Calculated properties

## regular Si-Si bond with added O near the interface of Si4O5N2 on Si(001), z = 1.0 Å into Si, with z = 0 at interface 1
r2SCAN meta-GGA results
remark: one site in one model; shallow levels aren't counted
Fermi-level-independent charge state within the band gap of Si: 0.00 e

## regular Si-Si bond with added 2 F near the interface of nitrided SiO2 on Si(001), z = 1.2 Å into Si, with z = 0 at interface 1
HSE06 hybrid DFT results
remark: one site in one model; shallow levels aren't counted
Fermi-level-independent charge state within the band gap of Si: 0.00 e